Simulation summary

Crystal	Symmetry	Theory	Remark	Result
Na₃CePu₂S₆	C2/m	r²SCAN	-	volume 24.2 Å³ per atom
Sr₃CaRh	C222₁	r2SCAN+rVV10	-	absorption of a small sphere in water (400 to 700 nm) 44 μm²/μm³; absorption of a small sphere in water (700 to 1350 nm) 8.7 μm²/μm³
Mg₅Pd₄Au	P4/mmm	r²SCAN	-	interband ε2 (3 eV) 6.0; interband ε2 (5 eV) 3.4
Pd12PtSb3	P4/mmm	r²SCAN	-	states at the Fermi level 0.30 per eV per atom
PbU₂S₅	P2₁/c	r²SCAN	-	bulk over shear modulus 1.76; longitudinal sound speed 3.50 km/s; transverse sound speed 1.99 km/s; mean sound speed 2.21 km/s; Debye temperature 230 K; minimum lattice thermal conductivity 0.51 W/(m K)
SrTcPH	P4/nmm	r²SCAN	-	plasma frequency 3.60 eV; rms Fermi velocity 4.61 ×10⁵ m/s; resistivity times mean free path 18.2 ×10⁻¹⁶ Ω m²; lowest plasma frequency 0.88 eV; highest plasma frequency 4.37 eV; resistivity times mean free path along best axis 12.5 ×10⁻¹⁶ Ω m²
Y6HfS8	Fm-3m	r²SCAN	-	electrons per atom (filled shells, Y 4d) 2.1; electrons per atom (filled shells, Hf 5d) 2.9; electrons per atom (filled shells, S 3p) 4.6; band centre from the Fermi level (filled shells, S 3p) -5.30 eV
C7H9N3O	P21/c	r2SCAN+rVV10	-	electrons per atom (filled shells, N 2p) 3.9; band centre from the valence band top (filled shells, N 2p) -5.78 eV
La₃Ni₉Si₂	Immm	r²SCAN	-	width of hyperbolic range 0.00 eV; mean interband ε2 from 800 to 2500 nm 43
Eu2H3Br	P-3m1	r²SCAN	-	magnetisation 1.61 T
Mg₄Pd₂Ag	R3̄m	r²SCAN	-	energy of formation -0.45 eV per atom
InGaCl₃	P2₁/c	r2SCAN+rVV10	-	mean Bader basin volume (In) 30.1 Å³; mean Bader basin volume (Ga) 14.7 Å³; mean Bader basin volume (Cl) 32.8 Å³
La₂Ir₄AlGe₃	P4̄m2	r²SCAN	-	elastic constant (C11) 204 GPa; elastic constant (C12) 146 GPa; elastic constant (C13) 124 GPa; elastic constant (C33) 227 GPa; elastic constant (C44) 62.9 GPa; elastic constant (C66) 41.6 GPa
Ti₅Al₂Sn	I4/mmm	r²SCAN	With all its spins parallel, the crystal lies 3.0 meV per spin above this order in r2SCAN, which is far less than in the model. So its spins don't follow the model, and none of these values can be relied on	Curie Weiss temperature -57 K
K₄AgBr₆	P4/mnc	r2SCAN+rVV10	-	energy above hull 17 meV/atom; cohesive energy 2.96 eV/atom; density 3.73 g/cm³
Rb₂AsCl₃F₂	P1̄	HSE06	-	theoretical band gap 4.31 eV